Simulation summary

Calculations on Si–N bond cleavage in Si(CH3)3-NHSiH3 (a cluster model of SiCN) by H3PO4 in aqueous solution (microsolvated by 3 additional H2O, c(etchant) = 1 mol/L, direct path without an adduct) with PBE0-D3(BJ)/SMD//B3LYP-D4 (remark: this method missed its lab check) yield a ΔG of the reactant complex vs. separated reactants (25 °C) of 2.8 kJ/mol, a free energy of activation (ΔG‡) measured from the separate reactants for replacing the Si-N bond with Si-O at 25 °C of 50.0 kJ/mol and a G(product complex) − G(separated reactants) at 25 °C of -46.7 kJ/mol.
With ωB97M-V/SMD//B3LYP-D4, we obtain for the removal of residual Cl from SiO2 via Si–Cl cleavage by HF2⁻(aq) in the cluster model Si(OSiH3)2(OH)-Cl (microsolvated by 3 additional H2O, c(etchant) = 1 mol/L, direct path without an adduct) (remark: this method missed its lab check) a ΔG of the reactant complex vs. separated reactants (25 °C) of 20.3 kJ/mol, a free energy of activation (ΔG‡) measured from the separate reactants for replacing the Si-Cl bond with Si-F at 25 °C of 36.0 kJ/mol and a G(product complex) − G(separated reactants) at 25 °C of -49.2 kJ/mol.
With ωB97M-V/C-PCM//B3LYP-D4, we obtain for HF2⁻-induced Si–N bond scission at the Si(NH2)2-NH unit of the silicon nitride model ring Si(NH2)2NH(SiH2NH)2 in water (associative pathway, 3 additional explicit waters, etchant concentration 1 mol/L) (remark: this method missed its lab check) a ΔG of the reactant complex vs. separated reactants (25 °C) of 37.3 kJ/mol, a Gibbs free energy of the first transition state (Si-F bond formation) relative to the separated reactants at 25 °C of 53.5 kJ/mol, a ΔG of the first intermediate (adduct) vs. separated reactants at 25 °C of 15.9 kJ/mol, a G(INT2, adduct) − G(separated reactants) at 25 °C of 57.5 kJ/mol, a relative free energy ΔG of the adduct INT3 at 25 °C with the separated reactants as reference of 28.7 kJ/mol and a Gibbs free energy of the fourth transition state (Si-N bond cleavage) relative to the separated reactants at 25 °C of 31.9 kJ/mol.
With LC-ωPBE-D3(BJ)/SMD//B3LYP-D4, we obtain for Si–C bond scission in Si(OSiH3)3–CH3 (low-k SiCOH cluster model) by HF together with H3O⁺ in water (3 additional explicit water molecules, 1 M preassociated etchant, associative pathway) (remark: this method missed its lab check) a ΔG of the reactant complex vs. separated reactants (25 °C) of 34.4 kJ/mol, a Gibbs free energy difference ΔG at 25 °C of transition state 1 (Si-F formation accompanied by H transfer) with respect to the sum of the isolated reactants of 96.7 kJ/mol, a Gibbs free energy of the intermediate (adduct) relative to the separated reactants at 25 °C of 84.0 kJ/mol, a G_rel(TS2) at 25 °C (Si–C bond rupture and H transfer, separated reactants = 0) of 178.3 kJ/mol and a G(product complex) − G(separated reactants) at 25 °C of -68.8 kJ/mol.
Calculations on the aqueous cleavage of the B-O bond of B(OH)2-OSi(OH)3 (a cluster model of borosilicate glass) by water (helped by H2PO4⁻) (associative pathway, 3 additional explicit waters, etchant concentration 1 mol/L) with ωB97M-V/C-PCM//B3LYP-D4 (remark: this method missed its lab check) yield a ΔG of the reactant complex vs. separated reactants (25 °C) of 3.0 kJ/mol, a Gibbs free energy of the first transition state (B-O bond formation) relative to the separated reactants at 25 °C of 21.4 kJ/mol, a ΔG of the first intermediate (adduct) vs. separated reactants at 25 °C of 13.3 kJ/mol, a ΔG(separated reactants → TS2) at 25 °C (H transfer) of 12.1 kJ/mol, a G(INT2, adduct) − G(separated reactants) at 25 °C of 10.9 kJ/mol and a ΔG(TS3, B–O cleavage + H transfer) vs. separated reactants at 25 °C of 26.2 kJ/mol.
With ωB97M-V/SMD//B3LYP-D4, we obtain for HF2⁻ attack on a Si(OH)3-OSiF3 cluster representing SiO2 with Si–O bond rupture in aqueous medium (associative pathway, 3 additional explicit waters, etchant concentration 1 mol/L) (remark: this method missed its lab check) a ΔG of the reactant complex vs. separated reactants (25 °C) of 2.8 kJ/mol, a Gibbs free energy of the first transition state (Si-F bond formation) relative to the separated reactants at 25 °C of 26.8 kJ/mol, a Gibbs free energy of the intermediate (adduct) relative to the separated reactants at 25 °C of 2.5 kJ/mol, a G_rel of transition state 2 (H transfer and Si–O bond rupture, 25 °C, zero at the isolated reactants) of 27.5 kJ/mol and a G(product complex) − G(separated reactants) at 25 °C of 4.9 kJ/mol.
With r2SCAN-D4/SMD//B3LYP-D4, we obtain for the aqueous cleavage of the Si-O bond of SiF3-OAs(OH)2 (a cluster model of arsenic-doped oxide) by HF with H3O⁺ (3 additional explicit water molecules, 1 M preassociated etchant, associative pathway) (remark: this method missed its lab check) a ΔG of the reactant complex vs. separated reactants (25 °C) of 18.6 kJ/mol, a Gibbs free energy difference ΔG at 25 °C of transition state 1 (Si-F formation accompanied by H transfer) with respect to the sum of the isolated reactants of 27.9 kJ/mol, a ΔG of the first intermediate (adduct) vs. separated reactants at 25 °C of 4.0 kJ/mol, a ΔG(separated reactants → TS2) at 25 °C with 2 H transfers in TS2 of 11.2 kJ/mol, a G(INT2, adduct) − G(separated reactants) at 25 °C of 14.4 kJ/mol and a ΔG(TS3, Si–O formation) vs. separated reactants at 25 °C of 25.3 kJ/mol.
With DLPNO-CCSD(T)/CBS//B3LYP-D4 plus ωB97M-V/SMD solvation, we obtain for the aqueous cleavage of the Si-O bond of Si(CH3)3-OSi(OH)3 (a cluster model of a silylated oxide or low-k film) by F⁻ (3 further explicit waters, etchant at 1 mol/L, associative path) (remark: this method missed its lab check) a ΔG of the reactant complex vs. separated reactants (25 °C) of 23.5 kJ/mol, a Gibbs free energy of the first transition state (Si-F bond formation) relative to the separated reactants at 25 °C of 97.3 kJ/mol, a Gibbs free energy of the intermediate (adduct) relative to the separated reactants at 25 °C of 81.5 kJ/mol, a G_rel(TS2) at 25 °C (Si–O bond rupture, isolated reactants = 0) of 87.7 kJ/mol and a G(product complex) − G(separated reactants) at 25 °C of 56.5 kJ/mol.
With PBE0-D3(BJ)/SMD//B3LYP-D4, we obtain for the aqueous cleavage of the Si-C bond of SiF3-CH3 (a cluster model of a low-k organosilicate) by NH2O⁻ (3 further explicit waters, etchant at 1 mol/L, associative path) (remark: this method missed its lab check) a ΔG of the reactant complex vs. separated reactants (25 °C) of 30.7 kJ/mol, a Gibbs free energy difference ΔG at 25 °C of transition state 1 (Si-O formation accompanied by H transfer) with respect to the sum of the isolated reactants of 35.3 kJ/mol, a ΔG of the first intermediate (adduct) vs. separated reactants at 25 °C of -49.4 kJ/mol, a G_rel of the second TS (H transfer and Si–O bond formation, 25 °C, zero at the isolated reactants) of 82.2 kJ/mol, a G(INT2, adduct) − G(separated reactants) at 25 °C of -9.5 kJ/mol and a Gibbs energy of the third transition state relative to the separated reactants (Si-C breaks and H transfer, 25 °C) of 57.0 kJ/mol.
Calculations on Si–Ge bond cleavage in Si(GeH3)F2-GeH3 (a cluster model of SiGe) by HF in aqueous solution (associative pathway, 3 additional explicit waters, etchant concentration 1 mol/L) with ωB97M-V/SMD//B3LYP-D4 (remark: this method missed its lab check) yield a ΔG of the reactant complex vs. separated reactants (25 °C) of 25.9 kJ/mol, a Gibbs free energy difference ΔG at 25 °C of transition state 1 (Si-F formation accompanied by H transfer) with respect to the sum of the isolated reactants of 29.6 kJ/mol, a ΔG of the first intermediate (adduct) vs. separated reactants at 25 °C of 17.4 kJ/mol, a G_rel(TS2) at 25 °C (Si–Ge bond rupture, isolated reactants = 0) of 62.0 kJ/mol, a Gibbs energy of the 2nd intermediate with respect to the infinitely separated reactants at 25 °C (bond ruptured, new group attached to the centre) of 55.7 kJ/mol and a G(product complex) − G(separated reactants) at 25 °C of -78.0 kJ/mol.
Calculations on Si-N bond breaking by H2O (H3PO4-assisted, aqueous, Si3N4 cluster model Si(NHSiH3)(OH)2-NHSiH3) (associative pathway, 3 additional explicit waters, etchant concentration 1 mol/L) with PBE0-D3(BJ)/SMD//B3LYP-D4 (remark: this method missed its lab check) yield a ΔG of the reactant complex vs. separated reactants (25 °C) of 12.8 kJ/mol, a Gibbs free energy of the first transition state (Si-O bond formation) relative to the separated reactants at 25 °C of 50.3 kJ/mol, a ΔG of the first intermediate (adduct) vs. separated reactants at 25 °C of 33.3 kJ/mol, a G(INT2, adduct) − G(separated reactants) at 25 °C of 28.0 kJ/mol, a Gibbs free energy change at 25 °C from the isolated reactants to the third transition state (transfer of hydrogen) of 32.0 kJ/mol and a relative free energy ΔG of the adduct INT3 at 25 °C with the separated reactants as reference of 4.8 kJ/mol.
Calculations on OH⁻ attack on a WO2(OH)-OWO2OH cluster representing WO3 with W–O bond rupture in aqueous medium (1 further explicit water, etchant at 1 mol/L, hydrolysis) with r2SCAN-D4/SMD//B3LYP-D4 (remark: this method missed its lab check; includes the metal's uptake of water; the metal may hold too few waters; with so few waters the separated reactants lie too high, so the etchant seems too reactive; forms with a further bridge, which can be much lower, were left out) yield a ΔG of the reactant complex vs. separated reactants (25 °C) of -122.9 kJ/mol, a free energy barrier to W–O bond breaking measured from the isolated reactants at 25 °C of -111.5 kJ/mol and a G(product complex) − G(separated reactants) at 25 °C of -119.5 kJ/mol.
With r2SCAN-D4/SMD//B3LYP-D4, we obtain for the aqueous cleavage of the Si-H bond of Si(AsH2)(SiH3)(OH)-H (a cluster model of silicon with arsenic) by F⁻ (associative pathway, 3 additional explicit waters, etchant concentration 1 mol/L) (remark: this method missed its lab check) a ΔG of the reactant complex vs. separated reactants (25 °C) of 14.1 kJ/mol, a Gibbs free energy of the first transition state (Si-F bond formation) relative to the separated reactants at 25 °C of 37.7 kJ/mol, a ΔG of the first intermediate (adduct) vs. separated reactants at 25 °C of 22.7 kJ/mol, a G_rel(TS2) at 25 °C (Si–H bond rupture, isolated reactants = 0) of 73.5 kJ/mol, a Gibbs energy of the 2nd intermediate with respect to the infinitely separated reactants at 25 °C (bond ruptured, new group attached to the centre) of 51.9 kJ/mol and a G(product complex) − G(separated reactants) at 25 °C of -53.0 kJ/mol.
With r2SCAN-D4/SMD//B3LYP-D4, we obtain for the oxidation by H2O2(aq) combined with F⁻ of the germanium-silicon bond in the Ge(SiH3)(OH)2-SiH3 cluster used to model SiGe (microsolvated by 3 additional waters, 1 M etchant with its components preassociated, oxidation via a stepwise route) (remark: this method missed its lab check) a ΔG of the reactant complex vs. separated reactants (25 °C) of 7.8 kJ/mol, an IM1 Gibbs energy minus the sum of the isolated reactant Gibbs energies (bond unbroken, T = 25 °C) of 6.6 kJ/mol, a Gibbs energy of the second transition state relative to the separated reactants (Si-O forms, Ge-Si breaks and H transfer, 25 °C) of 37.7 kJ/mol, a ΔG(INT2) vs. separated reactants (bond broken, site left vacant, 25 °C) of 10.4 kJ/mol, a TS3 free energy vs. free reactants (Si-F bond rupture, 25 °C) of 55.9 kJ/mol and a Gibbs energy of the third intermediate relative to the separated reactants (with the bond broken and nothing in its place, 25 °C) of 31.8 kJ/mol.
With r2SCAN-D4/SMD//B3LYP-D4, we obtain for the oxidation of the Si–Ge bond in the SiGe cluster model SiH2(OH)-Ge(SiH3)3 by H2O2 in aqueous solution (multistep oxidation in 1 M etchant with 3 extra explicit solvent waters) (remark: this method missed its lab check) a ΔG of the reactant complex vs. separated reactants (25 °C) of 17.3 kJ/mol, a ΔG of the first intermediate (adduct) vs. separated reactants at 25 °C of 59.2 kJ/mol, a G(INT2, adduct) − G(separated reactants) at 25 °C of 35.4 kJ/mol, a Gibbs energy of the third transition state relative to the separated reactants (Ge-O forms, Si-Ge breaks, O-O breaks and 2 H transfers, 25 °C) of 44.7 kJ/mol and a G(product complex) − G(separated reactants) at 25 °C of -409.8 kJ/mol.
Calculations on the aqueous cleavage of the Si-Sn bond of Si(OH)3-SnH3 (a cluster model of SiGeSn) by HF2⁻ (3 further explicit waters, etchant at 1 mol/L, associative path) with ωB97M-V/SMD//B3LYP-D4 (remark: this method missed its lab check) yield a ΔG of the reactant complex vs. separated reactants (25 °C) of 7.8 kJ/mol, a Gibbs free energy of the first transition state (Si-F bond formation) relative to the separated reactants at 25 °C of 38.5 kJ/mol, a ΔG of the first intermediate (adduct) vs. separated reactants at 25 °C of 22.2 kJ/mol, a Gibbs energy of the 2nd intermediate with respect to the infinitely separated reactants at 25 °C (bond ruptured, new group attached to the centre) of -25.1 kJ/mol, a Gibbs free energy change at 25 °C from the isolated reactants to the third transition state (transfer of hydrogen) of -15.8 kJ/mol and a G(product complex) − G(separated reactants) at 25 °C of -93.6 kJ/mol.